DFT results

Q: What does r²SCAN+U give for orthorhombic MnNbO8Ti2 in Cmmm, orthorhombic?
A: The compression modulus is 207 GPa.

Task: estimate the r²SCAN result for Ti6CuZn in P4/mmm.
Answer: Ti–Cu nearest-neighbor distance 2.80 Å, dNN(Ti–Ti) 2.80 Å and Ti–Zn nearest-neighbor distance 2.82 Å

Q: What does r²SCAN+rVV10 give for monoclinic C13H10CuN2O4 in P21, monoclinic?
A: The average Bader volume per N atom is 15.6 Å³, the average Bader volume per H atom is 6.0 Å³, the average Bader volume per Cu atom is 9.9 Å³, the average Bader volume per C atom is 9.2 Å³ and the average Bader volume per O atom is 15.3 Å³.

Q: What does r²SCAN+rVV10 give for monoclinic Na2PuTbTe4 in P2/m, monoclinic?
A: The valence-band separation Ev1 − Ev2 within the VBM spin channel is 0.12 eV.

Task: estimate the r²SCAN result for Sr3Ag2Sn in Cmmm.
Answer: CIE 1976 lightness 76, redness (a*) 1, CIELAB yellow-blue coordinate b* 7 and metric chroma C*ab 7

Task: estimate the HSE06 result for monoclinic BrSV in P21/m, monoclinic.
Answer: calculated Eg (direct) 1.51 eV

Task: estimate the r²SCAN+rVV10 result for tetragonal Ag2AsBaBi in P4/nmm, tetragonal.
Answer: CIE 1976 lightness 68, redness (a*) -2, CIELAB yellow-blue coordinate b* -7 and metric chroma C*ab 7

Task: estimate the r²SCAN shifted to the HSE06 gap result for monoclinic AuF6Pd in P21/c, monoclinic.
Answer: calculated excess of the optical onset over the energy gap 0.58 eV, photon energy at which the direct absorption coefficient reaches 10 μm⁻¹ 2.36 eV, coefficient of direct absorption for 589 nm light 0.00 per μm and ideal solar conversion efficiency of a 0.5 micron thick PV cell without phonon-assisted absorption 12.7 %

Task: estimate the r²SCAN result for orthorhombic B4CrTm in Pbam, orthorhombic (remark: metallic, and in good metals electrons carry most of the heat).
Answer: Pugh's ratio B/G 0.97, longitudinal wave speed cL 8.12 km s⁻¹, vt 5.35 km s⁻¹, average sound velocity 5.86 km s⁻¹, θD 822 K and lower limit of lattice thermal conductivity 2.3 W/(m·K)

Task: estimate the r²SCAN result for Sr2RhPt3In4 in P-4m2.
Answer: average Bader volume per Sr atom 19.4 Å³, average Bader volume per Rh atom 23.2 Å³, average Bader volume per Pt atom 28.8 Å³ and average Bader volume per In atom 20.3 Å³

Task: estimate the HSE06 result for trigonal Ca2ClH3 in P-3m1, trigonal.
Answer: calculated Eg (direct) 2.71 eV and calculated energy gap including spin-orbit interaction 2.56 eV

Task: estimate the r²SCAN result for Pd8Pt2Ge in C2/m.
Answer: small-sphere absorption in water over the 400–700 nm range 15 μm²/μm³ and small-sphere absorption in water over the 700–1350 nm range 2.8 μm²/μm³

Q: What does r²SCAN+rVV10 give for trigonal Cl6KMgNp in P-31c, trigonal?
A: The average volume per atom is 29.3 Å^3/atom.

Task: estimate the r²SCAN result for monoclinic Na2P3Si3 in C2/m, monoclinic.
Answer: average Bader volume per Na atom 10.4 Å³, average Bader volume per Si atom 16.3 Å³ and average Bader volume per P atom 33.8 Å³

Task: estimate the r²SCAN+SOC result for cubic AgCs2I6Sc in Fm-3m, cubic.
Answer: hole-band spin splitting 0.00 meV, coefficient α of the SOC-induced valence-band spin splitting 0.00 eV Å, conduction-band spin splitting 0.00 meV and coefficient α of the linear-in-k spin splitting in the conduction band 0.00 eV Å

Q: What does r²SCAN give for orthorhombic In4IrPtSr2 in Amm2, orthorhombic?
A: The reflectivity at 450 nm is 49 %, the reflectivity at 550 nm is 45 %, the reflectivity at 633 nm is 53 % and the reflectivity at 650 nm is 55 %.